Q: What does PBEsol on HSE06 geometries give for substitutional scandium on the hafnium site paired with substitutional tungsten on the hafnium site in HfZrO₄ (space group No. 7) (polar orthorhombic phase, Hf and Zr in alternate (001) planes, charge 0, spin 1/2, about C1 symmetry, nucleus: Sc with 7 O at 2.06 to 2.49 Å, part of the defect, 3.57 Å from the atom with the most spin) (remark: transition-metal guests' couplings missed their lab check)?
A: The isotropic ⁴⁵Sc hyperfine coupling a is -0.56 MHz and the axial ⁴⁵Sc hyperfine coupling b (A∥ = a + 2b) is 0.34 MHz.